Calculated properties

## CH$_3$CH(CH$_3$)CH$_2$C(CH$_3$)CH$_3$* → CH$_3$CH(CH$_3$)CHC(CH$_3$)CH$_3$* + H* on Ru(10-11)
harmonic transition-state theory on r²SCAN+rVV10//rev-vdW-DF2 results
remark: the same calculation in rev-vdW-DF2 missed its lab check on barriers
log₁₀ of the forward rate constant k$_f$ (s⁻¹) at 200 °C: 13.0
log₁₀ of the forward rate constant k$_f$ (s⁻¹) at 300 °C: 13.1
log₁₀ of the forward rate constant k$_f$ (s⁻¹) at 400 °C: 13.1
log10(k$_{rev}$/s⁻¹) at 300 °C, per site at unit coverages: 5.4

## MoO$_2$F$_2$* + AlH$_3$* → AlH$_3$F* + MoO$_2$F* on Mo(110)
harmonic transition-state theory on optB88-vdW//rev-vdW-DF2 results
remark: the same calculation in rev-vdW-DF2 missed its lab check on barriers; a much lower path may exist; DFT didn't follow the whole path; a reactant or product has no intact minimum
log10(k$_f$/s⁻¹) at 200 °C, per site at unit coverages: -0.6
log10(k$_f$/s⁻¹) at 300 °C, per site at unit coverages: 1.6
log10(k$_f$/s⁻¹) at 400 °C, per site at unit coverages: 3.2

## Rh(CH$_2$CHCH$_2$)$_3$* → Rh(CH$_2$CHCH$_2$)$_2$* + CH$_2$CHCH$_2$* on NH-precovered Rh(111) (5.7 NH/nm²), slab cell with a surface area of 1.57 nm²
harmonic transition-state theory on r²SCAN+rVV10//rev-vdW-DF2 results
remark: the same calculation in rev-vdW-DF2 missed its lab check on clean surfaces' barriers; no saddle, and the path may rise further; the slab's lower magnetic state isn't used; may be too fast, as any rise to the separated fragments isn't counted
log₁₀ of the forward rate constant k$_f$ (s⁻¹) at 200 °C: 6.5
log₁₀ of the forward rate constant k$_f$ (s⁻¹) at 300 °C: 7.6
log₁₀ of the forward rate constant k$_f$ (s⁻¹) at 400 °C: 8.4